{"compound": "RbGeCl3", "space_group": "P21/m", "method": "perturbation theory for the dielectric response (r2SCAN)", "electronic permittivity behind the polarons": 2.98}
{"compound": "Ca2ZnP2", "space_group": "Pmmn, orthorhombic", "method": "r2SCAN", "electronic permittivity behind the polarons": 8.78, "static permittivity behind the polarons": 22.8}
{"compound": "Sr2ZnP2", "space_group": "Ibam, orthorhombic", "method": "r2SCAN", "electronic permittivity behind the polarons": 7.93, "static permittivity behind the polarons": 17.9}
{"compound": "Li2PbS2", "space_group": "P-3m1, trigonal", "method": "perturbation theory for the dielectric response (r2SCAN)", "electronic permittivity behind the polarons": 6.27}
{"compound": "ordered BiI2.5Cl0.5", "space_group": "P1, triclinic", "method": "perturbation theory for the dielectric response (r2SCAN)", "electronic permittivity behind the polarons": 5.61}
{"compound": "ZnGeI2F2", "space_group": "C2, monoclinic", "method": "perturbation theory for the dielectric response (r2SCAN)", "electronic permittivity behind the polarons": 3.92}
{"compound": "Tl2BaS2", "space_group": "R-3m, rhombohedral", "method": "perturbation theory for the dielectric response (r2SCAN)", "electronic permittivity behind the polarons": 6.91}
{"compound": "β-CdIn2Se4", "space_group": "I-4, tetragonal", "method": "perturbation theory for the dielectric response (r2SCAN)", "electronic permittivity behind the polarons": 6.72}
{"compound": "LiGeClF2", "space_group": "P21/m", "method": "perturbation theory for the dielectric response (r2SCAN)", "electronic permittivity behind the polarons": 2.89}
{"compound": "MgSeS", "space_group": "Pmn21", "method": "perturbation theory for the dielectric response (r2SCAN)", "electronic permittivity behind the polarons": 5.72}
{"compound": "CsYTe2", "space_group": "P3m1, trigonal", "method": "perturbation theory for the dielectric response (r2SCAN)", "electronic permittivity behind the polarons": 5.83}
{"compound": "Rb2PoBr6", "space_group": "I4/m", "method": "perturbation theory for the dielectric response (r2SCAN)", "electronic permittivity behind the polarons": 3.76}